Simulation summary

Compound; System; Functional; Remark; Result
low-density amorphous InGaZnO₄ (mass density 5.53 g/cm³) containing an H_i defect; -; HISS; "a learned potential made the glass; not checked against measurements; some of its traps are shallow in r2SCAN, and may ionise in a larger cell"; "standard deviation over sites of the transition level (+1/-1) 0.20 eV; standard deviation over sites of the transition level (+1/-1, after any downhill hop at each charge) 0.21 eV"
CH₃N(CH₂)CH₂CHN(CH₃)CH₃ adsorbed on the Co/Si-terminated CoSi(100) surface; -; RPBE//rev-vdW-DF2; the same calculation in rev-vdW-DF2 missed its lab check; formation energy (against CH4(g), NH3(g) and H2(g)) 7.88 eV
lone In adatom on otherwise adsorbate-free α-Al₂O₃(0001); without surface reaction; rev-vdW-DF2; the same calculation in r2SCAN+rVV10 missed its lab check; binding energy against the free atom (positive if bound) 1.59 eV
an O vacancy with added 2 H near the interface of amorphous Al2O3 on amorphous InGaZnO4; 1.6 Å into the amorphous InGaZnO4 from interface 2; r2SCAN; "one site in one model; includes a wider rearrangement of the stack; a lower structure may be missing; not checked against measurements"; binding energy (positive if bound) relative to 2 free H atoms (charge +2 before and after) 5.10 eV
the gas-phase dissociation B(NMe2)2⁻ → B(NMe2) + NMe2⁻; -; ωB97M-V//ωB97X-D3(BJ); "not checked against measurements; the ion is at best metastable"; dissociation energy at 0 K 2.68 eV
wurtzite beryllium oxide; P at the O position; r2SCAN with HSE06 band edges; this method missed its lab check on levels; "zero phonon line (electron capture at charge 0) 5.04 eV; relaxation energy (electron capture at charge 0) 1.15 eV; mean phonon energy (electron capture at charge 0) 110 meV; lower bound on the Huang Rhys factor (electron capture at charge 0) 10.5; classical barrier to nonradiative capture (electron capture at charge 0) 3.29 eV; emission width at 300 K (electron capture at charge 0) 0.85 eV"
a 3-atom Al cluster on monolayer MoS2; lowest flat-lying form; r2SCAN+rVV10; -; "shortest Al-Al distance within the cluster 2.64 Å; shortest distance to a surface S atom 2.40 Å; net Bader charge on the cluster 1.34 e; net Hirshfeld spin moment on the cluster 0.4 μB; adhesion energy against the free cluster frozen in this shape (positive if bound) 1.72 eV"
gas-phase reaction TeCl(SH) → TeCl + SH; -; ωB97M-V//PBE0-D3(BJ); "not checked against measurements; spin-orbit coupling is treated only roughly"; "bond dissociation enthalpy at 298 K 215.9 kJ/mol; Gibbs energy of reaction at 298 K and 1 bar 178 kJ/mol; Gibbs energy of reaction at 500 K and 1 bar 152 kJ/mol; Gibbs energy of reaction at 700 K and 1 bar 126 kJ/mol"
bare (-111) surface of monoclinic ZrO₂; "etch step *Zr + *OH + HCl(g) → *Zr-Cl + H2O(g) (HCl turning OH into H2O; once the site has reacted with 1 HCl), 1.33 nm² surface cell"; ωB97M-V//r2SCAN+rVV10; not checked against measurements; "adsorption energy before reaction (negative if bound) -0.45 eV; reaction energy (from the separated reactants to the adsorbed products, before desorption) -0.87 eV"
SiO₂ on (111)-oriented Si; Si dangling bond (backed by three Si, a centre of the Pb family) near the interface, in the silicon, 1.1 Å away from interface 1; HISS; "one site in one model; shallow levels aren't counted"; "stable charge with the Fermi level at the VBM of Si 1 e; stable charge with the Fermi level at the CBM of Si -1 e"
diffusion of the Ni vacancy along the coincidence interface of Si-terminated NiSi2(111) with Ti-terminated TiN(111); surface cell ratio 7:12, misorientation 10.9°, ε1 = -2.8% and ε2 = -2.8% in TiN; RPBE; "the same calculation in r2SCAN missed its lab check; an idealized interface"; "migration barrier (along [-101]) 1.17 eV; migration barrier (along [1-21]) 1.17 eV; migration barrier in the easiest direction minus the bulk's -0.68 eV; migration barrier in the easiest direction minus the bulk's, plus the segregation energy -1.01 eV"
reaction 3 MoCl5(g) + 6 SiH3CH3(g) → Mo3Si(s) + 5 SiCl3CH3(g) + 17/2 H2(g) + CH4(g); -; ωB97M(2) with measured sublimation enthalpies and rev-vdW-DF2's formation energy of the solid; the same calculation in ωB97M-V missed its lab check; reaction enthalpy at 298 K -16.70 eV